alpha-quartz SiO2 (P3221), Al on Si's site next to C on Si's site, charge -1, C1 symmetry, local vibrational mode: the 2nd highest of 5, in a phonon gap
functional: r2SCAN
remark: its lab check passed, but had no case like this
harmonic frequency: 972 cm-1
harmonic wavenumber ν̃ with the defect's carbon-12 atom replaced by carbon-13: 968 cm-1
¹⁸O-labelled mode wavenumber in the harmonic approximation (label replacing one ¹⁶O at 1.43 Å from the C of the defect): 963 cm-1

otherwise clean Si(001)-2×1, band of the Ge-Si stretch of SiH bonded to Ge and two Si (mixed with the motion of the slab's own bonds; one mode per cell) at the reacting site after the step SiH2* → SiH* + H* (bridging neighbouring atoms of two dimers in one row (Si and Ge)), 2.4 nm² cell
functional: r²SCAN+rVV10
remark: the product may have lower forms; less sure, as it couples to atoms that were held
harmonic vibrational frequency: 309 cm-1
harmonic wavenumber with deuterium substituted for hydrogen: 300 cm-1

bare beta-Si3N4 (0001), band of the rock of CH3 bonded to C (mixed with the rock of CH3 bonded to N; rock of CH2 bonded to C and N; the 2nd highest in wavenumber of 4 such; 3 modes per cell) at the reacting site after the step Hf(NEtMe)4 → Hf(NEtMe)3* + NEtMe*, simulation cell of 1.5 nm²
functional: PBEsol
remark: such values missed their lab check in r2SCAN+rVV10; the product may have lower forms
intensity-weighted band center in the harmonic approximation: 1074 cm-1

monoclinic hafnia, pair made of a silicon atom occupying a hafnium lattice site and nitrogen in an interstitial position, charge +2, C1 symmetry, local vibrational mode: the highest of 4
functional: PBEsol at r²SCAN's lattice
remark: its lab check passed, but had no case like this
harmonic frequency: 1295 cm-1